rhombohedral MgCN2 (magnesium cyanamide) (space group R-3m), (11-20) slab, 4.9 Å thin film by HSE06 => ionization energy 5.82 eV